## amorphous InGaZnO4 of low density (4.75 g/cm³), O atom (bonded to 2 In and 1 Zn; 3.93 Å from the defect) at an O vacancy holding one H (charge -1; as H on metal; the missing O was bonded to 2 In, 1 Ga and 1 Zn; nearest metals Ga at 1.7 Å, Zn at 2.6 Å, In at 2.6 Å, In at 3.0 Å and Zn at 3.4 Å)
HSE06 on r2SCAN geometries results
remark: such values missed their lab check; a learned potential made the glass; it may ionize in a larger cell; metals trap two of the electrons, and in HSE06 such forms are almost never as stable as charge +1; includes a lasting rearrangement of the glass
¹⁷O quadrupolar coupling constant C_Q: 4.84 MHz